H/Si(110) at a coverage of one H on every top-layer Si atom, etch step (*Si)(*SiH)2SiH + CF2(g) → (*Si)(*SiH)SiH-CF2-*SiH (CF2 inserting into the Si-Si chain bond), computational cell spanning 1.25 nm² in the surface plane by r²SCAN+rVV10 (remark: its k-points omit Γ, so the gap may be too wide) → position of the slab's highest filled level prior to reaction, with the vacuum level set to zero -5.31 eV, vacuum-referenced lowest unoccupied eigenvalue of the slab prior to the step -3.23 eV
amorphous SiO2 with 4.1 OH per nm², full inhibitor layer of trichloro(propyl)silane (bound by Si(nPr)Cl3 + H* → SiC3H7Cl2* + HCl), 1.45 nm² cell, 2.8 molecules per nm² by r²SCAN+rVV10 (remark: one patch of a glass that a learned potential made; the slab has a lower form; this layer may not form) → vacuum-aligned highest occupied level of the slab -7.45 eV, conduction band minimum of the slab relative to vacuum -1.86 eV